Computed values

BaSn2O3 in Pca2_1, neutral point defect Vac_O (site 2 of 3), 24-atom cell, from the pure elements by DFT-LDA (remark: doubtful: it includes the strain energy of another functional's geometry) => energy of formation 4.2 eV
CaRh2GaGe in I4mm, neutral point defect Vac_Rh, 25-atom cell, from the pure elements by r2SCAN meta-GGA => energy of formation 2.2 eV
Ba2Au5Ge3 in P-4m2, neutral Ar interstitial, 30-atom cell, from the pure elements by GGA-PBEsol => energy of formation 3.6 eV
Sc2ZrGa9 in P4/mmm, neutral point defect C_i, 48-atom cell, from the pure elements by DFT-LDA (remark: doubtful: it includes the strain energy of another functional's geometry) => energy of formation 1.9 eV
Pd8As2P in P-1, neutral Pd vacancy (11-fold site), 33-atom cell, from the pure elements by PET-OMAD-S (machine-learned potential) => energy of formation 0.5 eV
La4Rh in I4_1/amd, neutral point defect La_Rh, 30-atom cell, Rh-rich by r2SCAN meta-GGA => energy of formation 3.7 eV
Pd4Au3Al in I4/mmm, neutral point defect Vac_Au (next to 4 Au and 8 Pd), 32-atom cell, from the pure elements by OFR2 (remark: doubtful: it includes the strain energy of another functional's geometry) => energy of formation 1.5 eV
La4BiAs2Te in P2/m, neutral Bi-on-Te antisite, 32-atom cell, from the pure elements by r2SCAN meta-GGA => energy of formation 1.4 eV
Ni2PO5 in Fddd, neutral point defect Ni_P, 32-atom cell, from the pure elements by GGA-PBEsol => energy of formation 6.2 eV
Y4Ga2O in I4/mmm, neutral point defect Vac_Ga, 35-atom cell, from the pure elements by GGA-PBEsol => energy of formation 2.3 eV
Hf2SnGeO8 in P2/m, neutral H interstitial, 24-atom cell, from the pure elements by GGA-PBEsol => energy of formation 0.7 eV
FeCo3B4 in Pm, neutral point defect Vac_Fe, 32-atom cell, from the pure elements by GGA-PBEsol => energy of formation 1.8 eV
Sn2Si6C7Ge in R3m, neutral Ge-on-C antisite (site 7 of 7), 48-atom cell, from the pure elements by GGA-PBEsol => energy of formation 1.4 eV
lithium indium diphosphate in P2_1, neutral point defect Vac_O (site 2 of 7), 44-atom cell, from the pure elements by r2SCAN+rVV10 => energy of formation 4.6 eV
Ca2Ag3AlSn4 in P-4m2, neutral Ag vacancy (5-fold site), 30-atom cell, from the pure elements by optB88-vdW (remark: doubtful: it includes the strain energy of another functional's geometry) => energy of formation -0.3 eV
NiAu2Zn in P4/mmm, neutral point defect Au_Zn, 32-atom cell, from the pure elements by r2SCAN+rVV10 => energy of formation 1.1 eV
ScIn4GaN6 in Cm, neutral point defect Sc_In (site 3 of 4), 36-atom cell, from the pure elements by SG4 => energy of formation -3.4 eV
Pb4Sn3S7 in Imm2, neutral point defect S_Pb (site 3 of 4), 28-atom cell, from the pure elements by PET-OMat-S (machine-learned potential) => energy of formation 2.7 eV
La2RuAgC in P4/mmm, neutral La-on-Ru antisite, 30-atom cell, from the pure elements by r2SCAN+SOC (remark: doubtful: it includes the strain energy of another functional's geometry) => energy of formation 3.4 eV
Nb14ZnSn in P4/mmm, neutral point defect Vac_Nb (site 5 of 5), 32-atom cell, from the pure elements by r2SCAN meta-GGA => energy of formation 2.4 eV
ScZrSnC in P-3m1, neutral point defect Vac_C (next to 6 Zr), 32-atom cell, from the pure elements by GGA-PBEsol => energy of formation 3.1 eV
MgPd14In in P4/mmm, neutral point defect O_i, 32-atom cell, from the pure elements by MACE-MPA-0 (machine-learned potential) => energy of formation 0.6 eV
Ba3CaTe4 in Cmmm, neutral Ca interstitial, 32-atom cell, from the pure elements by SevenNet-l3i5 (machine-learned potential) => energy of formation 0.1 eV
titanium disulfide in I4/m, neutral point defect S_Ti, 36-atom cell, Ti-rich by vdW-DF3-opt1 (remark: doubtful: it includes the strain energy of another functional's geometry) => energy of formation 7.3 eV
cesium hydride in P-6m2, neutral point defect Vac_Cs, 36-atom cell, Cs-rich by GGA-PBEsol => energy of formation 2.5 eV
Au3In4 in I-43d, neutral In-on-Au antisite, 28-atom cell, Au-rich by r2SCAN+SOC => energy of formation 1.2 eV
Al8Ge in I4/mmm, neutral Ge-on-Al antisite (next to 11 Al and 1 Ge), 27-atom cell, Ge-rich by GGA-PBEsol => energy of formation 0.3 eV
Sr3Ag8In3 in C2/m, neutral point defect Vac_Ag (6-fold site), 28-atom cell, from the pure elements by PET-OMat-S (machine-learned potential) => energy of formation 0.5 eV
ordered Cd0.25Hg0.75Se0.25Te0.75 in Amm2, neutral point defect Vac_Se, 32-atom cell, from the pure elements by r2SCAN+rVV10 => energy of formation 2.2 eV
NaAlP2S6 in Fdd2, neutral point defect Al_Na, 40-atom cell, from the pure elements by TM (remark: doubtful: it includes the strain energy of another functional's geometry) => energy of formation 3.4 eV
ordered K2CuAs0.5Sb0.5 in Amm2, neutral point defect As_Cu, 32-atom cell, from the pure elements by HSE06 hybrid DFT (remark: doubtful: it includes the strain energy of another functional's geometry) => energy of formation 0.4 eV
V2W3CN4 in P3m1, neutral vanadium antisite on the tungsten site (site 3 of 3), 40-atom cell, from the pure elements by r2SCAN+SOC => energy of formation -2.8 eV